crystal, system, method, remark, result
clean TiN(100) surface, "diethylzinc adsorbed, 1.16 nm² supercell", transition-state theory on r2SCAN+rVV10, not checked against measurements, Arrhenius desorption activation energy of the intact molecule at 250 °C 1.19 eV; log10 of the prefactor of molecular desorption in s⁻¹ at 250 °C 17.3; decadic logarithm of the molecular desorption rate constant in s⁻¹ at 150 °C 3.1; decadic logarithm of the molecular desorption rate constant in s⁻¹ at 250 °C 5.9; decadic logarithm of the molecular desorption rate constant in s⁻¹ at 350 °C 7.7; decadic logarithm of the molecular desorption rate constant in s⁻¹ at 450 °C 9.0
amorphous SiO₂ surface with an OH density of 4.1 nm⁻², "(cyclopentadienyl)tris(dimethylamido)hafnium adsorbed on a full inhibitor layer of butylphosphonic acid (bound by BuPO3H2 + OH* → PC4H10O3* + H2O; 3.4 per nm²), less one molecule per cell,, 1.45 nm² supercell", transition-state theory on optB88-vdW//r2SCAN+rVV10, not checked against measurements; one patch of a glass that a learned potential made; the slab has a lower form; with estimated vibrations, Arrhenius desorption activation energy of the intact molecule at 250 °C 1.29 eV; decadic logarithm of the molecular desorption rate constant in s⁻¹ at 150 °C 3.7; decadic logarithm of the molecular desorption rate constant in s⁻¹ at 250 °C 6.7; decadic logarithm of the molecular desorption rate constant in s⁻¹ at 350 °C 8.7
amorphous Al₂O₃ surface with an OH density of 7.2 nm⁻², "CF3COOH adsorbed, 1.11 nm² supercell", transition-state theory on HSE06-D3(BJ)//r2SCAN+rVV10, not checked against measurements; one patch of a glass that a learned potential made; the slab has a lower form, Arrhenius desorption activation energy of the intact molecule at 250 °C 1.24 eV; decadic logarithm of the molecular desorption rate constant in s⁻¹ at 150 °C 3.5; decadic logarithm of the molecular desorption rate constant in s⁻¹ at 250 °C 6.3; decadic logarithm of the molecular desorption rate constant in s⁻¹ at 350 °C 8.2; decadic logarithm of the molecular desorption rate constant in s⁻¹ at 450 °C 9.6
bare Ru(0001) slab, "(benzene)(1,3-cyclohexadiene)ruthenium adsorbed on a full inhibitor layer of (dimethylamino)trimethylsilane (bound by SiMe3(NMe2) → SiC5H14N* + ½ H2; 1.9 per nm²), less one molecule per cell,, 1.57 nm² supercell", transition-state theory on r2SCAN+rVV10, not checked against measurements; with estimated vibrations, Arrhenius desorption activation energy of the intact molecule at 250 °C 2.14 eV; log10 of the prefactor of molecular desorption in s⁻¹ at 250 °C 18.1; decadic logarithm of the molecular desorption rate constant in s⁻¹ at 150 °C -7.4; decadic logarithm of the molecular desorption rate constant in s⁻¹ at 250 °C -2.4; decadic logarithm of the molecular desorption rate constant in s⁻¹ at 350 °C 0.8
β-Si3N4(0001) with 6.0 OH and 6.0 NH per nm², "(cyclopentadienyl)trimethoxohafnium adsorbed, 1.50 nm² cell", transition-state theory on optB88-vdW//r2SCAN+rVV10, not checked against measurements; the slab has a lower form, Arrhenius desorption activation energy of the intact molecule at 250 °C 1.27 eV; decadic logarithm of the molecular desorption rate constant in s⁻¹ at 150 °C 6.7; decadic logarithm of the molecular desorption rate constant in s⁻¹ at 250 °C 9.6; decadic logarithm of the molecular desorption rate constant in s⁻¹ at 350 °C 11.5; decadic logarithm of the molecular desorption rate constant in s⁻¹ at 450 °C 12.9
bare W(110) slab, "tetrakis(dimethylamido)hafnium adsorbed on a full inhibitor layer of 1,2-ethanedithiol (bound by ethanedithiol → C2H4* + 2 S* + H2; 2.0 per nm²), less one molecule per cell,, 1.48 nm² supercell", transition-state theory on r2SCAN+rVV10, not checked against measurements; with estimated vibrations, Arrhenius desorption activation energy of the intact molecule at 250 °C 1.50 eV; log10 of the prefactor of molecular desorption in s⁻¹ at 250 °C 23.7; decadic logarithm of the molecular desorption rate constant in s⁻¹ at 150 °C 5.8; decadic logarithm of the molecular desorption rate constant in s⁻¹ at 250 °C 9.2; decadic logarithm of the molecular desorption rate constant in s⁻¹ at 350 °C 11.5
bare Cu(111) slab, "methoxo(methyl)bis(methylcyclopentadienyl)hafnium adsorbed on a full inhibitor layer of ethanol (bound by EtOH → C2H5O* + ½ H2; 4.7 per nm²), less one molecule per cell,, 1.48 nm² supercell", transition-state theory on r2SCAN+rVV10, "not checked against measurements; the inhibitors move aside, over an unknown barrier; with estimated vibrations", Arrhenius desorption activation energy of the intact molecule at 250 °C 0.84 eV; log10 of the prefactor of molecular desorption in s⁻¹ at 250 °C 18.8; decadic logarithm of the molecular desorption rate constant in s⁻¹ at 150 °C 8.8; decadic logarithm of the molecular desorption rate constant in s⁻¹ at 250 °C 10.7; decadic logarithm of the molecular desorption rate constant in s⁻¹ at 350 °C 12.0
amorphous HfO2 with 6.7 OH per nm², "(cyclopentadienyl)tris(dimethylamido)hafnium adsorbed on a full inhibitor layer of butanoic acid (bound by nPrCOOH + OH* → C4H7O2* + H2O; 5.0 per nm²), 1.19 nm² cell", transition-state theory on optB88-vdW//r2SCAN+rVV10, not checked against measurements; one patch of a glass that a learned potential made; with estimated vibrations, Arrhenius desorption activation energy of the intact molecule at 250 °C 0.95 eV; decadic logarithm of the molecular desorption rate constant in s⁻¹ at 150 °C 7.7; decadic logarithm of the molecular desorption rate constant in s⁻¹ at 250 °C 9.9; decadic logarithm of the molecular desorption rate constant in s⁻¹ at 350 °C 11.4
"model native oxide of Cu: Cu₂O(100), bridging OH coverage 5.6 per nm²", "tricarbonyl(trimethylenemethane)ruthenium adsorbed on a full inhibitor layer of 3-hexyne (bound by hexyne + H* → C6H11*; 2.8 per nm²), less one molecule per cell,, 1.43 nm² supercell", transition-state theory on HSE06-D3(BJ)//r2SCAN+rVV10, not checked against measurements; with estimated vibrations, Arrhenius desorption activation energy of the intact molecule at 250 °C 0.79 eV; decadic logarithm of the molecular desorption rate constant in s⁻¹ at 150 °C 8.2; decadic logarithm of the molecular desorption rate constant in s⁻¹ at 250 °C 10.0; decadic logarithm of the molecular desorption rate constant in s⁻¹ at 350 °C 11.2